First-principles data

Formula & System & Method & Remark & Smallest-magnitude principal value of the ¹⁷⁷Hf hyperfine tensor [MHz] & Principal component of A(¹⁷⁷Hf) with the second-largest magnitude [MHz] & ¹⁷⁷Hf HFC principal value A$_{ii}$ (greatest in magnitude) [MHz] \\
\hline
m-HfO$_{2}$ & Sr-for-Hf substitution paired with a H interstitial, charge 0, spin 1/2, about C1 symmetry, nucleus: Hf with 7 O at 2.02 to 2.44 Å, 2.03 Å from the atom with the most spin & HSE06 & this charge is never the stable one; the isotropic part lacks core polarization & -22.9 & -23.8 & -26.1 \\